DFT results

crystal, symmetry, case, method, result
hexagonal MoSbBr, P-6m2, -, rev-vdW-DF2, ρ 7.337 g cm⁻³; mean nearest-neighbor separation 2.730 Å; a-axis lattice constant 3.269 Å; unit-cell edge length c 14.56 Å; mean bond length between the Mo site and its 6 nearest neighbours 2.730 Å
monoclinic Zr3Si3N8, Pm, -, PET-MAD-S 1.6 (machine-learned potential), V/N 13 Å³/atom
Sr2HfSnO6, P4/mmm, at 6 GPa, PBEsol, a-axis lattice constant 5.694 Å; unit-cell edge length c 4.049 Å; ρ 7.192 g cm⁻³; mean nearest-neighbor separation 2.181 Å; mean bond length between the Sn site and its 6 nearest neighbours 2.014 Å
GaB3N3P, Cm, -, MACE-MPA-0+D3(BJ) (machine-learned potential), Voigt–Reuss–Hill shear modulus 45.60 GPa; E_VRH 115.6 GPa; Poisson's ratio νH in the Hill approximation 0.267